Computed values

We ran r2SCAN+DMFT at 600 K with a fixed double counting, paramagnetic on Co3Rh4Pt (No. 123) (double counting: fixed, bands: r2scan, kelvin: 600) and found that its paramagnet's gap by DMFT is 0.0 eV, its paramagnet's largest lasting local moment along one axis by DMFT is 1.00 μB and its largest instantaneous local moment along one axis by DMFT is 1.71 μB.
When YSc3O6 (No. 11) is calculated with r2SCAN meta-GGA, the bulk modulus is 182 GPa.
When GaP3N6 (No. 1) is calculated with r2SCAN+rVV10, the theoretical least direct gap is 4.56 eV.
When Ti2NbO5 (No. 29) is calculated with r2SCAN+U (remark: the magnetic order is undecided), the largest atomic moment is 0.64 μB, the magnetisation is 0.13 T and the lead of parallel spins over the best other order is 0.4 meV per magnetic atom.
We ran r2SCAN+U on NiFe3O5F (No. 3) and found that its largest atomic moment is 3.89 μB, its magnetisation is 0.00 T and its lead of parallel spins over the best other order is -195.5 meV per magnetic atom.
We ran r2SCAN meta-GGA on ScCo2Pt (No. 166) (remark: the magnetic order is undecided) and found that its largest atomic moment is 1.77 μB, its magnetisation is 0.00 T, its size of the spin polarisation at Fermi level is 0.00 % and its lead of parallel spins over the best other order is -2 meV per magnetic atom.
We ran r2SCAN+U on Sr7Cu4Tc6O21 (No. 69) and found that its net magnetic moment is 0.00 μB/atom.
When Ti4Mn5FeSi2 (No. 10) is calculated with r2SCAN meta-GGA, the theoretical band gap is 0.00 eV.
When BiNbO4 (No. 198) is calculated with HSE06 hybrid DFT, the theoretical band gap is 5.59 eV. Measurements on BiNbO4 (phase not stated) find a band gap of 2.6 eV.
When LiCrTc2O6 (R3) is calculated with r2SCAN linear response, Monte Carlo, the Curie temperature by linear response is 442 K.
When BaCuO2 (No. 63) is calculated with r2SCAN+U, the density is 5.86 g/cm³ and the energy above competing phases is -25 meV/atom.
We ran r2SCAN meta-GGA on LiY4Co3C4 (No. 69) and found that its shear modulus is 50 GPa and its Young's modulus is 131 GPa.
When CoNi5Si4 (No. 11) is calculated with r2SCAN meta-GGA, the theoretical band gap is 0.00 eV.
When LaRhAl4Si2 (No. 123) is calculated with r2SCAN meta-GGA, the theoretical band gap is 0.00 eV.
When Ta3N2 (P31m) is calculated with r2SCAN meta-GGA, the net magnetic moment is 0.00 μB/atom.
We ran HSE06 hybrid DFT on MnFeSe2 (I-42d) and found that its net magnetic moment is 0.25 μB/atom.
We ran r2SCAN+rVV10 on LaNbO3(O2) (No. 14) and found that its net magnetic moment is 0.00 μB/atom.
When In8C (Fm-3m) is calculated with r2SCAN meta-GGA, the formation energy is 0.38 eV/atom.
When Mg3B6C8 (C2221) is calculated with HSE06 hybrid DFT, the theoretical least direct gap is 1.19 eV.
We ran HSE06 hybrid DFT on K10LaSi3O12(NO3) (No. 146) and found that its theoretical least direct gap is 3.01 eV and its theoretical band gap with spin-orbit coupling is 3.01 eV.
We ran r2SCAN+U on ZrV2O4 (No. 227) and found that its volume is 12.1 Å³/atom.
When MnFe5B3 (No. 12) is calculated with r2SCAN meta-GGA, the volume is 9.5 Å³/atom.
When ZnSn2Sb2 (No. 16) is calculated with r2SCAN+rVV10, the density is 5.70 g/cm³, the energy above competing phases is 5 meV/atom, the cohesive energy is 2.90 eV/atom and the states at Fermi level is 0.01 per eV per atom.
When Hf2O3(CO2)3(CO3) (No. 14) is calculated with r2SCAN+rVV10, the formation energy is -2.13 eV/atom.